{"compound": "1T-niobium ditelluride", "space_group": "P-3m1", "system": "Pb_Nb center, 11.1% Pb-doped", "method": "LDA", "remark": "doubtful: the cells may differ in a second way, such as a distortion that only some of them made, so their differences needn't come from the stated change", "N(E) within ~0.4 eV of E_F [states/eV per atom]": 0.517}
{"compound": "Rh4Ni", "space_group": "I4/mmm", "method": "r2SCAN", "N(E) within ~0.4 eV of E_F [states/eV per atom]": 1.440}
{"compound": "CaPt2GaSi", "space_group": "Cmme", "method": "HSE06", "N(E) within ~0.4 eV of E_F [states/eV per atom]": 0.443}
{"compound": "Pt3SSe2Te3", "space_group": "Cm", "method": "rVV10", "N(E) within ~0.4 eV of E_F [states/eV per atom]": 0.344}
{"compound": "TiAl3-type Pd3In", "space_group": "I4/mmm", "system": "Ca_Pd center (site 2 of 2), 1/24 substitution", "method": "TM", "N(E) within ~0.4 eV of E_F [states/eV per atom]": 0.447}
{"compound": "Au4InSnSb2", "space_group": "I4/mmm", "system": "Pd_Au center (next to 2 In, 2 Sb and 2 Sn), 1/16 substitution", "method": "PBEsol", "remark": "doubtful", "N(E) within ~0.4 eV of E_F [states/eV per atom]": 0.476}
{"compound": "Fe3Co2", "space_group": "I4/mmm", "method": "PBEsol", "N(E) within ~0.4 eV of E_F [states/eV per atom]": 0.782, "spin polarization near the Fermi level [%]": -50.46, "maximum site-projected spin moment [Bohr magnetons]": 2.719}
{"compound": "LaGe3", "space_group": "R-3m", "method": "AM05", "N(E) within ~0.4 eV of E_F [states/eV per atom]": 0.483}
{"compound": "W4Ag", "space_group": "I4/m", "system": "Pd_Ag center, 1/5 substitution", "method": "PBEsol", "N(E) within ~0.4 eV of E_F [states/eV per atom]": 0.803}
{"compound": "Ag5Al3", "space_group": "I4mm", "system": "Li_Ag center (site 2 of 4), 20% Li-doped", "method": "HISS", "N(E) within ~0.4 eV of E_F [states/eV per atom]": 0.197}
{"compound": "YSnSe2O", "space_group": "Cmme", "system": "Zr substituting for Y, 1 in 6", "method": "HSE06+D3(BJ)", "N(E) within ~0.4 eV of E_F [states/eV per atom]": 0.118}
{"compound": "RuRhCoAl3", "space_group": "P3m1", "method": "r2SCAN", "N(E) within ~0.4 eV of E_F [states/eV per atom]": 0.247}
{"compound": "TiNbSi4", "space_group": "C2/m", "system": "neutral Si vacancy (next to 1 Nb, 4 Si and 3 Ti), 36-atom cell", "method": "PBEsol", "N(E) within ~0.4 eV of E_F [states/eV per atom]": 0.342}
{"compound": "ordered W0.25Mo0.75", "space_group": "P2/m", "method": "PBEsol", "N(E) within ~0.4 eV of E_F [states/eV per atom]": 0.624}
{"compound": "Mn3N2", "space_group": "P4/mmm", "system": "Lu substituting for Mn (14-fold site), 1 in 24", "method": "PBEsol", "N(E) within ~0.4 eV of E_F [states/eV per atom]": 0.638, "spin polarization near the Fermi level [%]": -3.94, "M_tot per cell [Bohr magnetons]": 2.579, "maximum site-projected spin moment [Bohr magnetons]": 2.676}
{"compound": "B2 TiCo", "space_group": "Pm-3m", "system": "In_Ti center, 1/16 substitution", "method": "r2SCAN", "N(E) within ~0.4 eV of E_F [states/eV per atom]": 0.557, "spin polarization near the Fermi level [%]": 67.83, "M_tot per cell [Bohr magnetons]": 14.11, "maximum site-projected spin moment [Bohr magnetons]": 1.429}
{"compound": "Ba3Al5", "space_group": "P63/mmc", "system": "neutral Al vacancy (10-fold site), 32-atom cell", "method": "vdW-DF-cx", "N(E) within ~0.4 eV of E_F [states/eV per atom]": 0.525}
{"compound": "SrCaGaSi", "space_group": "Amm2", "system": "W_Ca center, 1/7 substitution", "method": "HSE06", "N(E) within ~0.4 eV of E_F [states/eV per atom]": 0.361}
{"compound": "Ra2CuPoO6", "space_group": "Fm-3m", "system": "V_O^{×} center, 40-atom simulation cell", "method": "r2SCAN", "N(E) within ~0.4 eV of E_F [states/eV per atom]": 0.199}
{"compound": "CrIr3", "space_group": "Pm-3m", "system": "In_Cr center, 1/8 substitution", "method": "vdW-DF-cx", "N(E) within ~0.4 eV of E_F [states/eV per atom]": 0.804, "spin polarization near the Fermi level [%]": 28.38, "M_tot per cell [Bohr magnetons]": 6.987, "maximum site-projected spin moment [Bohr magnetons]": 1.754}
{"compound": "VNi2Te3", "space_group": "P21/m", "system": "Te_Ni^{×} center (8-fold site), 24-atom simulation cell", "method": "rVV10", "N(E) within ~0.4 eV of E_F [states/eV per atom]": 0.669}
{"compound": "Mn5NiS8", "space_group": "I-4m2", "method": "r2SCAN", "N(E) within ~0.4 eV of E_F [states/eV per atom]": 0.393, "spin polarization near the Fermi level [%]": 90.06, "maximum site-projected spin moment [Bohr magnetons]": 4.031}
{"compound": "Mg4Pt2PdAu", "space_group": "R-3m", "system": "V_Mg^{×} center (14-fold site), 32-atom simulation cell", "method": "PBEsol", "N(E) within ~0.4 eV of E_F [states/eV per atom]": 0.352}
{"compound": "Ca2Ir3Si", "space_group": "R-3m", "system": "Ni_Si center, 1/4 substitution", "method": "HSE03+SOC", "N(E) within ~0.4 eV of E_F [states/eV per atom]": 0.551}
{"compound": "Ir4Rh5", "space_group": "I4/mmm", "method": "SCAN+rVV10", "N(E) within ~0.4 eV of E_F [states/eV per atom]": 1.040}
{"compound": "CrNi7", "space_group": "P-6m2", "method": "SCAN+rVV10", "N(E) within ~0.4 eV of E_F [states/eV per atom]": 1.187, "spin polarization near the Fermi level [%]": -28.45, "maximum site-projected spin moment [Bohr magnetons]": 2.697}
{"compound": "ZrFe2Zn20", "space_group": "Fd-3m", "method": "r2SCAN-L", "N(E) within ~0.4 eV of E_F [states/eV per atom]": 0.321}
{"compound": "RuRh5Pd2", "space_group": "I4/mmm", "method": "r2SCAN+D3(BJ)", "N(E) within ~0.4 eV of E_F [states/eV per atom]": 1.234}
{"compound": "GeSi3C", "space_group": "R-3m", "method": "r2SCAN+SOC", "N(E) within ~0.4 eV of E_F [states/eV per atom]": 0.053}
{"compound": "Sr3Pd3Si", "space_group": "P-1", "method": "vdW-DF3-opt1", "N(E) within ~0.4 eV of E_F [states/eV per atom]": 0.473}
{"compound": "TaCu4Zn5", "space_group": "P4/mmm", "system": "Cu_Ta^{×} center, 40-atom simulation cell", "method": "r2SCAN+SOC", "N(E) within ~0.4 eV of E_F [states/eV per atom]": 0.294}
{"compound": "Ta3Si2", "space_group": "P4/mbm", "method": "SCAN", "N(E) within ~0.4 eV of E_F [states/eV per atom]": 0.492}